Calculated properties

When the CaHgF2I2 (11-20) surface (R-3m) (5.9 Å slab) is calculated with WC, the ionization energy is 5.72 eV.